DFT results

r2SCAN meta-GGA run on (11-20)-oriented trigonal LaY surface (space group P3m1), 3.7 Å film (remark: doubtful: this method may have relaxed the cell to another structure than the given one) finished: electron work function = 2.6 eV